Computed values

beta-Si3N4 (space group P63/m) by PET-OMAD-S (machine-learned potential) => energy difference ΔE with respect to the I-43d phase -80.62 meV per atom